First-principles data

We ran r²SCAN on an isolated sheet of ZrBr2 and found that its directionally averaged hole effective mass (harmonic mean) is 1.043 mₑ.

We ran GGA-PBEsol on Ba2ScNbO6 in Pmm2 (+1.2% biaxial strain in the (010) plane) (remark: doubtful) and found that its directionally averaged hole effective mass (harmonic mean) is 1.612 mₑ.

We ran GGA-PBEsol on BaAl2ZrO6 in P4/mmm and found that its directionally averaged hole effective mass (harmonic mean) is 1.989 mₑ.

When Ti2HfPb3O9 in Cmmm, orthorhombic is calculated with LDA, the directionally averaged hole effective mass (harmonic mean) is 0.433 mₑ.